Crystal; Method; Remark; C–O distance in the transition state, breaking bond [angstrom]; Magnitude of the TS imaginary frequency with the slab atoms held fixed [cm-1]; net Bader charge of the adsorbate at the transition state [e]; ΔE_ZPE‡ for the forward reaction [eV]
bond scission of adsorbed OCH(O)NCHO that gives OCHNCHO* and O* on copper (111); rev-vdW-DF2; -; 1.75; 339; -1.65; -0.04
bond scission of adsorbed HCOO that gives HCO* and O* on ruthenium (101̄5); rev-vdW-DF2; a much lower path may exist; 1.72; 353; -1.11; -0.08